HISS predicts that Al₃Ti₄ (P6/mmm) (sheared by +1.5% between the [1-100] and [0001] axes) has an average DOS within approximately ±0.2 eV of the Fermi level of 0.357 states/eV per atom, a strain energy of 1.252 meV per atom and a τ_shear of 1.675 GPa. WC predicts that TaW4Mo (P-3m1) has an average DOS within approximately ±0.2 eV of the Fermi level of 0.389 states/eV per atom. PBEsol gives rocksalt indium nitride (Fm-3m) (uniaxial strain ∥ [111]: +0.5%) an average DOS within approximately ±0.2 eV of the Fermi level of 0.023 states/eV per atom, a strain energy of 0.294 meV per atom and a σ (uniaxial, tension positive) of 1.507 GPa. PBEsol+SOC gives MnNi₇ (Fm-3m) (under biaxial strain of -2.25% in the (001) plane) an average DOS within approximately ±0.2 eV of the Fermi level of 1.256 states/eV per atom, a largest on-site spin moment of 3.170 μ_B and a maximum absolute site-resolved orbital moment m_orb of 0.061 μ_B. HSE06 gives InLuOS (Cmme) an average DOS within approximately ±0.2 eV of the Fermi level of 0.162 states/eV per atom. r2SCAN predicts that CaLa₂Mg₃ (P4/mmm) (in the unit cell of SrMg₃La₂) has an average DOS within approximately ±0.2 eV of the Fermi level of 0.868 states/eV per atom, a ħω_p (directional average) of 2.648 eV, an intraband plasma frequency ωp (E ∥ ab) of 2.617 eV, a Drude plasma frequency for light polarized along c of 2.710 eV, a mean ρ0 × λ over crystal directions of 26.45 10⁻¹⁶ Ω m² and an in-plane ρλ product of 26.23 10⁻¹⁶ Ω m². LDA gives AlHS (P-6m2) an average DOS within approximately ±0.2 eV of the Fermi level of 0.165 states/eV per atom and an average Fermi velocity of 7.772 10⁵ m/s. LDA gives Cu₆In₂N (Fm-3m) (in the unit cell of Ni₆In₂N) an average DOS within approximately ±0.2 eV of the Fermi level of 0.463 states/eV per atom. r2SCAN predicts that PbSc (Cmcm) has an average DOS within approximately ±0.2 eV of the Fermi level of 0.584 states/eV per atom and an average Fermi velocity of 4.453 10⁵ m/s. rVV10 gives CSe₂TaW (P3m1) an average DOS within approximately ±0.2 eV of the Fermi level of 0.389 states/eV per atom, a polycrystalline shear modulus in the Voigt-Reuss-Hill approximation of 41.57 GPa, a Young's modulus (Voigt–Reuss–Hill average) of 104.4 GPa, a second-order elastic constant C11 of 214.8 GPa, a second-order elastic constant C12 of 62.38 GPa and a second-order elastic constant C13 of 25.92 GPa. PBEsol predicts that Al₃Ni₅ (Cmmm) has an average DOS within approximately ±0.2 eV of the Fermi level of 0.488 states/eV per atom. r2SCAN predicts that Cd₂Y (P6/mmm) has an average DOS within approximately ±0.2 eV of the Fermi level of 0.660 states/eV per atom and an average Fermi velocity of 5.602 10⁵ m/s. r2SCAN predicts that ordered ZnS₀.₂Se₀.₈ (I4/mmm) has an average DOS within approximately ±0.2 eV of the Fermi level of 0.243 states/eV per atom. LDA gives GaSbOS2 (P4/nmm) an average DOS within approximately ±0.2 eV of the Fermi level of 0.189 states/eV per atom. SCAN gives Au₂Ge₂MgSr (P-3m1) an average DOS within approximately ±0.2 eV of the Fermi level of 0.317 states/eV per atom. TM predicts that CGeSi₈ (R3m) ((10-10) plane strained biaxially by +1.5%, remaining dimensions unchanged) has an average DOS within approximately ±0.2 eV of the Fermi level of 0.065 states/eV per atom. r2SCAN+D3(BJ)-ATM predicts that V4ZnC2P (P-6m2) has an average DOS within approximately ±0.2 eV of the Fermi level of 0.439 states/eV per atom. r2SCAN+rVV10 predicts that PtS₃TeTi (P3m1) has an average DOS within approximately ±0.2 eV of the Fermi level of 0.230 states/eV per atom. AM05+SOC gives 1T-vanadium diselenide (uniaxial strain ∥ [0001]: -2%) an average DOS within approximately ±0.2 eV of the Fermi level of 0.632 states/eV per atom, a largest on-site spin moment of 0.684 μ_B and a maximum absolute site-resolved orbital moment m_orb of 0.006 μ_B. LDA gives Al₃IrY₃Zn₂ (P-62m) an average DOS within approximately ±0.2 eV of the Fermi level of 0.927 states/eV per atom. HSE12s predicts that C₄NbSi₂Ta (P3m1) (under biaxial strain of -3% in the (10-10) plane) (remark: doubtful) has an average DOS within approximately ±0.2 eV of the Fermi level of 0.276 states/eV per atom. SOGGA predicts that Al₄ScY (F-43m) has an average DOS within approximately ±0.2 eV of the Fermi level of 0.637 states/eV per atom, a polycrystalline shear modulus in the Voigt-Reuss-Hill approximation of 69.60 GPa, a Young's modulus (Voigt–Reuss–Hill average) of 165.8 GPa, a second-order elastic constant C11 of 189.6 GPa, a second-order elastic constant C12 of 39.52 GPa and a second-order elastic constant C44 of 66.21 GPa. LDA predicts that Heusler Cu₂InSc (under biaxial strain of +1% in the (001) plane) has an average DOS within approximately ±0.2 eV of the Fermi level of 0.353 states/eV per atom, an average Fermi velocity of 5.945 10⁵ m/s, a strain energy of 1.462 meV per atom and an average in-plane stress (σxx + σyy)/2 (tensile > 0) of 1.344 GPa. optB88-vdW gives C₃Cd₃Se (P-6m2) (in the unit cell of Ca₃SeC₃) an average DOS within approximately ±0.2 eV of the Fermi level of 0.473 states/eV per atom. HSE06 gives InRh₂Sc (Fm-3m) an average DOS within approximately ±0.2 eV of the Fermi level of 0.134 states/eV per atom. LDA predicts that CaY2InO (P4/mmm) has an average DOS within approximately ±0.2 eV of the Fermi level of 0.404 states/eV per atom. HSE06 gives CaPdCu4 (F-43m) (on the lattice of CaPdAg4) an average DOS within approximately ±0.2 eV of the Fermi level of 0.301 states/eV per atom. r2SCAN gives CaLaNi₂Si₄ (Amm2) (P = 2 GPa) an average DOS within approximately ±0.2 eV of the Fermi level of 0.392 states/eV per atom. SCAN+rVV10 gives Cr₇Mo (I4/mmm) an average DOS within approximately ±0.2 eV of the Fermi level of 0.602 states/eV per atom. PBEsol+D3(BJ) gives Ag₂BaSn₂ (I4/mmm) an average DOS within approximately ±0.2 eV of the Fermi level of 0.342 states/eV per atom. r2SCAN gives CuO₂Sr (Cmcm) (sheared by +1.2% between the [010] and [001] axes) an average DOS within approximately ±0.2 eV of the Fermi level of 0.168 states/eV per atom, a strain energy of 0.503 meV per atom and a τ_shear of 0.942 GPa. HSE06 predicts that CHf₂N₃Zr₂ (Pmmm) has an average DOS within approximately ±0.2 eV of the Fermi level of 0.243 states/eV per atom.